First-principles data

formula	symmetry	case	method	remark	cell volume per atom [Å³/atom]
Mo2S3Se	P21/m	under biaxial strain of -2.4% in the (001) plane	GFN1-xTB (tight binding)	doubtful: it relaxed to a cell whose proportions differ from the given one's by over 8%	17.8
Al4PSbAs2	I-4	+0.8% biaxial strain in the (110) plane	MACE-MPA-0 (machine-learned potential)	-	24.2